## monoclinic Y5InN6 (C2/m, #12)
LDA results
CBM effective mass: 0.27 m_e

## monoclinic In2AlN2P (Cm, #8)
LDA results
V/N: 16.4 Å³/atom

## Ta2WMo2C5 (P3m1), Fe substituting for W, 1 in 4
vdW-DF-cx results
remark: doubtful: it includes the strain energy of another functional's geometry
ΔE_sub: 1.42 eV

## rhombohedral InAlS3 (R3c, #161), neutral interstitial H (H(i)), 30-site supercell
r2SCAN results
maximum change in position of a host atom: 0.224 Å

## rutile TiO2 (P42/mnm), (110) surface, 9.7 Å film
LDA results
mean distance to the closest neighbouring atom: 1.869 Å
z_max − z_min of the slab's atomic positions: 8.853 Å
minimum distance between any two atoms: 1.814 Å

## monoclinic Li2GaAlO4 (C2/m, #12)
PBE results
min. optical phonon freq. at Γ (imag. as negative): 204.2 cm-1
one-third of the trace of the high-frequency dielectric tensor: 3.420

## tetragonal CaCo2P2 (I4/mmm, #139), neutral antisite P on the Co sublattice (P(Co)), pure-element reservoirs, 25-atom supercell
r2SCAN results
formation energy E_f: 3.29 eV

## trigonal InGa5N6 (P3m1, #156), C incorporated on the N sublattice (C(N)) (site 1 of 6), 1-in-18 replacement
LDA results
remark: doubtful: it includes the strain energy of another functional's geometry
ΔE_sub: 4.22 eV